CH3NCH2 adsorbate on Si-terminated NbSi2(10-12) bearing 5.9 N atoms nm⁻², surface cell area 1.53 nm²; optB88-vdW//rev-vdW-DF2 (remark: the same calculation in rev-vdW-DF2 missed its lab check on clean surfaces; the surface itself rearranges; the layer rearranges into a lower form than its reference); chemisorption or physisorption energy (negative if bound) -2.09 eV; ΔE_ads relative to the clean surface (positive = weaker adsorption) -0.25 eV
amorphous In-Zn-O with In:Zn = 1:2, H atom (of a hydroxyl; nearest O at 1.028 and 1.52 Å; its O has Zn at 1.95 Å (which has 4 O), Zn at 1.97 Å (4 O), Zn at 2.03 Å (4 O)) at interstitial H (charge +1; as a hydroxyl; nearest metals Zn at 2.3 Å, Zn at 2.4 Å, Zn at 2.6 Å, Zn at 2.6 Å and Zn at 2.6 Å); LAK on r2SCAN geometries (remark: such values missed their lab check, which had only other elements; a learned potential made the glass); C_Q(²H) 0.131 MHz; asymmetry ηQ of the quadrupole coupling tensor 0.08
α-Al2O3 in R-3c, Ga on Al's site next to interstitial O, charge +1, spin 1/2, about C1 symmetry, nucleus: O with 3 Al at 1.87 to 1.99 Å and 1 Ga at 1.90 Å, 2.36 Å from the atom with the most spin; r2SCAN on HSE06 geometries; CQ(¹⁷O) -2.64 MHz; Voronoi spin population of the atom 0.038 electrons
IGZO in P2/m, no. 10, tungsten–fluorine complex (W_In–F_i), Ga and Zn ordered in rows, charge +1, spin 1/2, on the In site with 6 O at a mean 2.19 Å, about Cs symmetry, nucleus: Ga with 5 O at 1.86 to 2.09 Å, 3.64 Å from the atom with the most spin; PBEsol on HSE06 geometries (remark: sensitive to the k-mesh; the isotropic part lacks core polarization); A_iso(⁶⁹Ga) 40.2 MHz; anisotropic part (A∥ − a_iso)/2 of the ⁶⁹Ga hyperfine interaction 0.52 MHz
(100)-oriented silicon with 13.5 × 10¹⁴ fluorine atoms/cm² added to its bare p(2×2) asymmetric-dimer surface, one impact of a neutral 25 eV Xe atom, normal incidence, impact parameter 0.72 Å to F (1.0 Å above the top) and 1.81 Å to Si (0.2 Å below the top), slab at 0 K; r2SCAN molecular dynamics (remark: the total energy wasn't well conserved; one trajectory, not a mean); kinetic energy of the retained atoms at the end of the 716 fs run 4.09 eV; ΔE_pot at end of run (716 fs) 6.97 eV; energy dissipated by the damping representing the surrounding solid by the end of the 716 fs run 12.44 eV
beta-silicon nitride, boron–magnesium complex (B_Si–Mg_Si), charge -2, spin 1/2, about Cs symmetry, nucleus: N with 3 Si at 1.72 to 1.76 Å, 2.87 Å from the atom with the most spin, mean of 2 alike; DD-PBE0 on HSE06 geometries; isotropic part of the nitrogen-14 hyperfine tensor 3.54 MHz; nitrogen-14 anisotropic hyperfine parameter (A∥ − a)/2 2.84 MHz; ¹⁴N nuclear quadrupole coupling constant -1.88 MHz; Voronoi spin population of the atom 0.047 electrons
molybdenum monocarbide in P-6m2, no. 187, hafnium at the molybdenum position (Hf_Mo), rich limits from the elemental reference phases or the onset of spontaneous vacancy formation, neglecting secondary compound phases; RPBE on r2SCAN geometries (remark: not checked against measurements); solution energy of Hf under Mo-rich conditions, relative to bulk Hf 0.61 eV; solution energy of Hf under C-rich conditions, relative to bulk Hf 0.24 eV
reaction Ru(Me-amd)2(CO)2* + H* → Ru(Me-amd)(CO)2* + HMe-amd* on Ru(0001) precovered with 10.1 H per nm², 1.59 nm² cell, HMe-amd: N,N'-dimethylacetamidine, Me-amd: N,N'-dimethylacetamidinate; rev-vdW-DF2 (remark: this method missed its lab check on clean surfaces' barriers; the search may have missed a lower arrangement of the layer; the clean surface's value is doubtful; the barrier may be too low, as DFT didn't follow the whole path; the clean surface was searched harder than the layer; the clean surface's cell may differ in width); ΔΔE_TS (covered − clean, each vs. gas phase) 0.70 eV
rutile germania, osmium at the germanium position (Os_Ge), charge +1, spin 3/2, about D2h symmetry, nucleus: Ge with 6 O at 1.84 to 1.91 Å, 2.94 Å from the atom with the most spin, mean of 2 alike; HSE06 (remark: the ground state is unsure); germanium-73 quadrupole coupling constant (QCC) 14.6 MHz; asymmetry of the EFG tensor 0.83; Voronoi spin population of the atom 0.014 electrons; site-projected net spin of s character (PAW sphere) 0.010 electrons; PAW-sphere p spin population of the atom 0.008 electrons; integrated d spin density inside the atomic PAW sphere 0.001 electrons
the gas-phase silylation MoOCl3 + Si2Cl6 → MoO(SiCl3)Cl2 + SiCl4; transition-state theory with Eckart tunneling on PW6B95-D3(BJ)//ωB97X-D3(BJ) (remark: not checked against measurements); log₁₀ of the rate coefficient in cm³ molecule⁻¹ s⁻¹ at 100 °C in the high-pressure limit -37.7; log₁₀ of the rate coefficient in cm³ molecule⁻¹ s⁻¹ at 200 °C in the high-pressure limit -33.2; log₁₀ of the rate coefficient in cm³ molecule⁻¹ s⁻¹ at 300 °C in the high-pressure limit -30.2; log₁₀ of the rate coefficient in cm³ molecule⁻¹ s⁻¹ at 400 °C in the high-pressure limit -28.1
amorphous In-Ga-Zn oxide (In:Ga:Zn = 1:4:1), O atom (bonded to 1 In and 2 Ga at 1.85 to 2.09 Å), defect-free, quenched sample 8; HSE06 on r2SCAN geometries (remark: such values missed their lab check; a learned potential made the glass); ¹⁷O QCC (C_Q) 5.82 MHz
wurtzite GaN in P63mc, Nb on Ga's site, in its lowest form at each charge; DD-r2SCAN (remark: not checked against measurements); relaxation volume at charge +2, Fermi level at the top of the valence band 6.5 Å³; relaxation volume for q = +2, EF at the CBM 18.6 Å³; linear strain dependence of the formation energy under in-plane biaxial tension on (001), defect charge +2, Fermi level pinned at the valence band edge -219 meV/%; first derivative of the defect formation energy with respect to tensile strain, [100] uniaxial stress, q = +2, Fermi level pinned at the top of the valence band -74 meV/%
zircon-type ZrSiO4, lanthanum–nitrogen complex (La_Zr–N_O), lowest-energy structure taken separately for each charge; DD-r2SCAN (remark: the pair may not be bound; the supercell may bias an open shell's anisotropy; not checked against measurements); linear strain dependence of the formation energy under in-plane biaxial tension on (001), defect charge -1, Fermi level pinned at the valence band edge -386 meV/%; rate of change of the formation energy with uniaxial-stress tensile strain along [100], q = -1, Fermi energy at the valence band edge, lowest value over orientations -201 meV/%; max ∂E_form/∂ε for [100] uniaxial stress, tension positive, maximum taken over orientations, charge state q = -1, εF = VBM -166 meV/%
reaction Mo(PhEt)2* → Mo(cyclo[C(CHCH3)CHCHCHCHCH])(PhEt)* + H* on Mo(321) precovered with 7.8 H per nm², 1.67 nm² cell, PhEt: ethylbenzene; harmonic transition-state theory on rev-vdW-DF2 (remark: this method missed its lab check on clean surfaces' barriers; an adsorbate's ring lies on the surface, and has nearly left its metal; may be too fast, as any rise to the separated fragments isn't counted); log10 of the forward rate constant in s⁻¹ at 200 °C 8.0; log10 of the forward rate constant in s⁻¹ at 300 °C 8.8; log10 of the forward rate constant in s⁻¹ at 400 °C 9.3
SiCl3OH adsorbed on (112)-oriented, Si-terminated tetragonal WSi2 after prior adsorption of 12.9 O atoms/nm², surface cell area 1.24 nm²; RPBE//rev-vdW-DF2 (remark: the same calculation in rev-vdW-DF2 missed its lab check on clean surfaces; the surface itself rearranges; it may split as it lands; may include a further rebuilding of the surface); chemisorption or physisorption energy (negative if bound) -0.03 eV
the aqueous cleavage of the Si-Si bond of Si(OH)3-SiH2BH3⁻ (a cluster model of boron-doped silicon) by water, 3 further explicit waters, in pure water, an alternative to the lowest path found, direct path with no adduct; LC-ωPBE-D3(BJ)/SMD//B3LYP-D4 (remark: this method missed its lab check); largest free energy barrier at 25 °C measured from the reactants or any preceding minimum 178.5 kJ/mol